| Compound | Symmetry | Theory | Extinction coefficient κ of the film at a wavelength of 365 nm | Film refractive index at 365 nm |
|---|---|---|---|---|
| TaVP₄ | Pmc2₁, no. 26 | r2SCAN, with independent particles | 2.22 | 3.65 |